DFT results

Q: What does RPBE give for Zn segregant at the coincidence interface between Mo(110) and β-Si<sub>3</sub>N<sub>4</sub>(0001) (A = 1.05 nm² per solute, coincidence lattice of 15:2 surface meshes, azimuthal rotation 19.5°, Si<sub>3</sub>N<sub>4</sub> strained by 3.6% and 1.5%) (remark: not checked against measurements; an idealized interface, with no sites tried inside the Si3N4)?
A: The segregation energy from a substitutional site in bulk Mo (negative if bound) (most stable site) is -0.65 eV.

Q: What does DFT-r2SCAN give for In at the Σ11 (113)[1-10] symmetric tilt grain boundary in bcc Mo (substituting for Mo 3.1 Å from the boundary plane, one solute atom per 0.99 nm²) (remark: this method missed its lab check)?
A: The segregation energy from a substitutional site in bulk Mo (negative if bound) is -0.50 eV.

Task: estimate the DFT-r2SCAN result for Mg at the Mo/TiN coincidence phase boundary, (110) plane of Mo against the N-terminated (111) plane of TiN (A = 0.98 nm² per solute, coincidence lattice of 14:13 surface meshes, azimuthal rotation 0.8°, TiN strained by 0.2% and -2.7%) (remark: not checked against measurements; an idealized interface, with no sites tried inside the TiN).
Answer: segregation energy from a substitutional site in bulk Mo (negative if bound) (most stable site) -1.18 eV

Q: What does r²SCAN+rVV10 give for S at the coincidence interface between Mo(110) and bilayer graphene (most stable interstitial site, one solute atom per 1.12 nm², matched at 16:22 surface cells, rotated by 6.2°, graphene strained by -0.1% and -2.6%) (remark: not checked against measurements; an idealized interface, with no sites tried inside the graphene)?
A: The segregation energy from a substitutional site in bulk Mo (negative if bound) is -1.09 eV.

Q: What does DFT-r2SCAN give for In impurity at the coincidence interface of (110)-oriented Mo and (0001)-oriented Ru (A = 1.05 nm² per solute, coincidence lattice of 15:16 surface meshes, azimuthal rotation 24.7°, Ru strained by 3% and 0.9%) (remark: not checked against measurements; an idealized interface, with no sites tried inside the Ru)?
A: The segregation energy from a substitutional site in bulk Mo (negative if bound) (most stable site) is -0.49 eV.

Q: What does DFT-r2SCAN give for Mg impurity at the coincidence interface of (110)-oriented Mo and (0001)-oriented Ti (A = 1.05 nm² per solute, coincidence lattice of 15:14 surface meshes, azimuthal rotation 0.4°, Ti strained by 1.4% and -0.6%) (remark: not checked against measurements; an idealized interface, with no sites tried inside the Ti; the partner has distorted; a lower, rearranged form isn't counted)?
A: The segregation energy from a substitutional site in bulk Mo (negative if bound) (most stable site) is 0.05 eV.

Q: What does DFT-r2SCAN give for In at the coincidence interface of Mo(110) with Si-terminated 3C-SiC(111) (substituting on the most compressed Mo site, one solute atom per 0.84 nm², matched at 6:5 surface cells, rotated by 19.5°, SiC strained by 2.3% and 0.2%) (remark: not checked against measurements; an idealized interface, with no sites tried inside the SiC)?
A: The segregation energy from a substitutional site in bulk Mo (negative if bound) is 0.01 eV.

Task: estimate the DFT-PBEsol result for Ni at the coincidence interface of Mo(110) with Ta-terminated WC-type TaN(0001) (one solute atom per 1.05 nm², matched at 15:14 surface cells, rotated by 0.4°, TaN strained by 1.4% and -0.7%) (remark: not checked against measurements; an idealized interface, with no sites tried inside the TaN).
Answer: segregation energy from a substitutional site in bulk Mo (negative if bound) (most stable site) -0.48 eV

Q: What does DFT-r2SCAN give for Pt at the Mo(110)/α-quartz SiO<sub>2</sub>(0001) coincidence interface with O-terminated SiO<sub>2</sub> (A = 1.19 nm² per solute, coincidence lattice of 17:6 surface meshes, azimuthal rotation 4.7°, SiO<sub>2</sub> strained by -0.9% and -4.3%) (remark: not checked against measurements; an idealized interface, with no sites tried inside the SiO2; the partner has distorted)?
A: The segregation energy from a substitutional site in bulk Mo (negative if bound) (most stable site) is -1.34 eV.